Simulation summary

According to PBEsol on rescaled r²SCAN geometries (VASP), gallium occupying the silicon site at a triple Shockley fault with (5,3) stacking on the (0001) plane of hexagonal silicon carbide [P63mc, No. 186] (polytype 4H, Zhdanov numbers along the outward normal of the Si face, net charge -1) (remark: not checked against measurements; uncertain by about 0.01 eV from the potential step across the fault) has a segregation energy (on the site nearest the fault plane, negative if bound, from the bulk's hexagonal site, from the side of the polar fault on which the guest's energy is lower) of 0.141 eV and a segregation energy (on the lowest site near the fault, negative if bound, from the bulk's hexagonal site, from the side of the polar fault on which the guest's energy is lower) of 0.066 eV.
At the r²SCAN level, Pb on Ru's site at the coherent twin boundary on (111) in Ru [Fm-3m] (remark: not checked against measurements; the reference site may not be converged) shows an E_seg at the site nearest the fault plane, negative for binding of 0.591 eV and a minimum segregation energy among sites near the fault, negative if attractive of -0.042 eV.